{"compound": "cubic ordered K2Te0.75Se0.25", "space_group": "No. 221", "method": "DFT-PBE", "ΔEf [eV atom⁻¹]": -1.04}